DFT results

Ag<sub>6</sub>SiSb [Pmm2] by GGA-PBE -> D(E) averaged from about 0.4 eV below to about 0.4 eV above E<sub>F</sub> 0.253 states/eV per atom
Ga<sub>4</sub>P<sub>3</sub>N [P-43m], Si<sub>N</sub>, substituted fraction x = 1/4 by GGA-PBE (remark: doubtful) -> D(E) averaged from about 0.4 eV below to about 0.4 eV above E<sub>F</sub> 0.137 states/eV per atom
TaWMoN<sub>3</sub> [Pmn2<sub>1</sub>], Vac<sub>Mo</sub><sup>×</sup>, cell size N<sub>atoms</sub> = 24 by WC -> D(E) averaged from about 0.4 eV below to about 0.4 eV above E<sub>F</sub> 0.265 states/eV per atom
hcp Ir [P6<sub>3</sub>/mmc], Ni<sub>Ir</sub>, substituted fraction x = 1/36 by r²SCAN -> D(E) averaged from about 0.4 eV below to about 0.4 eV above E<sub>F</sub> 1.141 states/eV per atom
NbMoS<sub>2</sub>Se<sub>2</sub> [P3m1], Vac<sub>Se</sub><sup>×</sup> (site 1 of 4), cell size N<sub>atoms</sub> = 36 by GFN1-xTB (tight binding) -> D(E) averaged from about 0.4 eV below to about 0.4 eV above E<sub>F</sub> 0.560 states/eV per atom
In2AlN2As [Pm], Pb substituting for Al (site 1 of 2), 1 in 4 by GGA-PBE -> D(E) averaged from about 0.4 eV below to about 0.4 eV above E<sub>F</sub> 0.119 states/eV per atom
Nb<sub>3</sub>Rh [Pm-3n] by GGA-PBE -> D(E) averaged from about 0.4 eV below to about 0.4 eV above E<sub>F</sub> 0.889 states/eV per atom
Zr<sub>2</sub>InC MAX phase, Sn<sub>In</sub>, substituted fraction x = 1/8 by r²SCAN+rVV10 -> D(E) averaged from about 0.4 eV below to about 0.4 eV above E<sub>F</sub> 0.278 states/eV per atom
Hf2CN [P4/mmm] by GGA-PBEsol -> D(E) averaged from about 0.4 eV below to about 0.4 eV above E<sub>F</sub> 0.221 states/eV per atom
InTe [I4/mmm], P<sub>Te</sub>, +1% equibiaxial strain parallel to (001), P doping level 6.25% by DFT-LDA -> D(E) averaged from about 0.4 eV below to about 0.4 eV above E<sub>F</sub> 0.403 states/eV per atom
Al2Cu [Pmmm], neutral Al vacancy (next to 10 Al and 2 Cu), 36-atom cell by GGA-PBEsol -> D(E) averaged from about 0.4 eV below to about 0.4 eV above E<sub>F</sub> 0.333 states/eV per atom
δ′-NbN by GGA-PBE -> D(E) averaged from about 0.4 eV below to about 0.4 eV above E<sub>F</sub> 0.208 states/eV per atom
CsCl-type YIn by TPSS -> D(E) averaged from about 0.4 eV below to about 0.4 eV above E<sub>F</sub> 0.613 states/eV per atom
AlCu [P-6m2], Co substituting for Cu, 1 in 18 by LAK -> D(E) averaged from about 0.4 eV below to about 0.4 eV above E<sub>F</sub> 0.202 states/eV per atom
Ti2TaCo6Al3 [Pmm2] by GGA-PBEsol -> D(E) averaged from about 0.4 eV below to about 0.4 eV above E<sub>F</sub> 0.742 states/eV per atom, degree of spin polarisation around E<sub>F</sub> -0.57 %, maximum atom-resolved spin moment 0.263 Bohr magnetons
NiGa<sub>2</sub>S<sub>4</sub>, Vac<sub>S</sub><sup>×</sup> (4-fold site) in a sheet, cell size N<sub>atoms</sub> = 28 by r²SCAN -> D(E) averaged from about 0.4 eV below to about 0.4 eV above E<sub>F</sub> 0.230 states/eV per atom, degree of spin polarisation around E<sub>F</sub> 10.29 %, net spin magnetisation per cell 5.659 Bohr magnetons, maximum atom-resolved spin moment 1.293 Bohr magnetons
AlTaCSi [R3m] by GGA-PBE -> D(E) averaged from about 0.4 eV below to about 0.4 eV above E<sub>F</sub> 0.282 states/eV per atom
Sn<sub>6</sub>As<sub>3</sub>I<sub>2</sub>Cl [C2/m], I<sub>As</sub><sup>×</sup> (site 2 of 2), cell size N<sub>atoms</sub> = 36 by GGA-PBE -> D(E) averaged from about 0.4 eV below to about 0.4 eV above E<sub>F</sub> 0.210 states/eV per atom
Ge, Vac<sub>Ge</sub><sup>×</sup>, cell size N<sub>atoms</sub> = 54 by GGA-PBEsol (remark: doubtful) -> D(E) averaged from about 0.4 eV below to about 0.4 eV above E<sub>F</sub> 0.143 states/eV per atom
Pt [Fm-3m] by GGA-PBEsol -> D(E) averaged from about 0.4 eV below to about 0.4 eV above E<sub>F</sub> 1.430 states/eV per atom
TaNbCS<sub>2</sub>, nanosheet by WC -> D(E) averaged from about 0.4 eV below to about 0.4 eV above E<sub>F</sub> 0.281 states/eV per atom
Sn2S2SeTe [P3m1] by r²SCAN+D3(BJ) (remark: doubtful) -> D(E) averaged from about 0.4 eV below to about 0.4 eV above E<sub>F</sub> 0.177 states/eV per atom
TaNbSeSTe<sub>2</sub> [P3m1], N<sub>S</sub> (next to 3 Nb), substituted fraction x = 1/6 by rev-vdW-DF2 -> D(E) averaged from about 0.4 eV below to about 0.4 eV above E<sub>F</sub> 0.737 states/eV per atom
NbSi<sub>2</sub> [P3<sub>1</sub>12], vanadium-for-Nb substitution, substituted fraction x = 1/9 by GGA-PBEsol -> D(E) averaged from about 0.4 eV below to about 0.4 eV above E<sub>F</sub> 0.341 states/eV per atom
WPt<sub>2</sub> [Immm] by r²SCAN -> D(E) averaged from about 0.4 eV below to about 0.4 eV above E<sub>F</sub> 0.493 states/eV per atom
YSe [I4/mmm], neutral Se vacancy, under -2% of biaxial strain in the (001) plane, 32-atom cell by GGA-PBEsol -> D(E) averaged from about 0.4 eV below to about 0.4 eV above E<sub>F</sub> 0.493 states/eV per atom
Cu [I4/mmm], under -0.8% of biaxial strain in the (001) plane by GGA-PBE -> D(E) averaged from about 0.4 eV below to about 0.4 eV above E<sub>F</sub> 0.292 states/eV per atom
HfPd<sub>2</sub> [I4/mmm], Vac<sub>Hf</sub><sup>×</sup>, biaxial ε<sub>∥</sub> = +2.4% on (001), 27 atoms/cell by GGA-PBEsol -> D(E) averaged from about 0.4 eV below to about 0.4 eV above E<sub>F</sub> 0.625 states/eV per atom
Hf<sub>2</sub>Zr<sub>3</sub>MoN<sub>6</sub> [Pm], Zr<sub>Hf</sub><sup>×</sup> (site 2 of 2), cell size N<sub>atoms</sub> = 24 by GGA-PBEsol -> D(E) averaged from about 0.4 eV below to about 0.4 eV above E<sub>F</sub> 0.378 states/eV per atom
C54 TiSi<sub>2</sub>, Mo<sub>Ti</sub>, substituted fraction x = 1/12 by GGA-PBEsol -> D(E) averaged from about 0.4 eV below to about 0.4 eV above E<sub>F</sub> 0.323 states/eV per atom
Pt<sub>2</sub>SSe<sub>2</sub>Te [P3m1] by LDA+SOC -> D(E) averaged from about 0.4 eV below to about 0.4 eV above E<sub>F</sub> 0.312 states/eV per atom
Zr6CN3 [R3], F substituting for N (site 3 of 3), 1 in 9 by r²SCAN -> D(E) averaged from about 0.4 eV below to about 0.4 eV above E<sub>F</sub> 0.474 states/eV per atom